{"formula": "As3 In4 N1", "sg": "P3m1", "case": "under 1.5 GPa pressure", "xc": "DFT-r2SCAN", "lowest optical phonon at the zone centre (negative if imaginary) [cm⁻¹]": 32.50}
{"formula": "cristobalite-type PNO", "sg": "I2_12_12_1", "xc": "DFT (LDA)", "lowest optical phonon at the zone centre (negative if imaginary) [cm⁻¹]": 221.9, "mean electronic relative permittivity": 3.220, "long-wavelength refractive index (mean over directions)": 1.794}
{"formula": "Hg1 Mg1 S4 Zn2", "sg": "I-42m", "xc": "r2SCAN+D3(BJ)", "lowest optical phonon at the zone centre (negative if imaginary) [cm⁻¹]": 51.82, "mean electronic relative permittivity": 5.511, "long-wavelength refractive index (mean over directions)": 2.348, "birefringence (extraordinary less ordinary index)": 0.018}
{"formula": "At1 Bi1 S1", "sg": "P2_1/m", "case": "+1.5% uniaxial strain parallel to [100]", "xc": "r2SCAN+D3(BJ)", "lowest optical phonon at the zone centre (negative if imaginary) [cm⁻¹]": 37.59}
{"formula": "La1 Si6 Y2", "sg": "P6/mmm", "xc": "DFT-PBEsol", "lowest optical phonon at the zone centre (negative if imaginary) [cm⁻¹]": 101.6, "resistivity from phonons at 300 K (in the basal plane) [μΩ cm]": 25.99, "resistivity from phonons at 300 K (along c) [μΩ cm]": 39.77, "electron-phonon coupling constant λ": 0.910, "electrons' mean free path at 300 K [nm]": 3.561}
{"formula": "Ba1 Cu2 Sn2", "sg": "C2/m", "xc": "DFT-r2SCAN", "lowest optical phonon at the zone centre (negative if imaginary) [cm⁻¹]": 77.59}
{"formula": "Ag1 La5", "sg": "P4/mmm", "case": "under biaxial strain of +3% in the (110) plane", "xc": "DFT-r2SCAN", "lowest optical phonon at the zone centre (negative if imaginary) [cm⁻¹]": 35.71}
{"formula": "ZrIrGe", "sg": "P-6m2", "xc": "optB88-vdW", "lowest optical phonon at the zone centre (negative if imaginary) [cm⁻¹]": 105.7}
{"formula": "Cu1 S1 Tl1", "sg": "P4/nmm", "xc": "rVV10", "lowest optical phonon at the zone centre (negative if imaginary) [cm⁻¹]": 31.11}
{"formula": "Sb3 Te2", "sg": "R-3m", "xc": "DFT-r2SCAN", "lowest optical phonon at the zone centre (negative if imaginary) [cm⁻¹]": 30.86}
{"formula": "In3GaB2As6", "sg": "P3m1", "xc": "MACE-MPA-0 (machine-learned potential)", "lowest optical phonon at the zone centre (negative if imaginary) [cm⁻¹]": 29.30}
{"formula": "Hf1 Sn2 Te6", "sg": "P-3m1", "case": "under biaxial strain of +2% in the (0001) plane", "xc": "r2SCAN+D3(BJ)", "lowest optical phonon at the zone centre (negative if imaginary) [cm⁻¹]": 14.73}